Simulation summary

## MnAlCr₂Se₆ (R3)
HSE06 hybrid DFT results
calculated bandgap energy: 0.00 eV

## C₂₄H₃₂O₅ (P1)
r²SCAN+rVV10 results
me* (5° from [100]): 3.3 m₀
conduction-band effective mass 5° off the ac-plane normal: 12 m₀

## Ta₆Rh₅Pt (Immm)
r2SCAN meta-GGA results
real part of the dielectric function at 633 nm: 7.2
optical dielectric constant (imaginary part, 633 nm): 27

## CuScSnTe3 (Cmcm)
r²SCAN+rVV10 results
magnitude of the Sc quadrupole coupling constant: 7.30 MHz
highest zero-field quadrupole resonance frequency of the Sc nuclei: 1.56 MHz
tin electric field gradient (Vzz): -4.38 ×10²¹ V/m²
η of the EFG at Sn: 0.71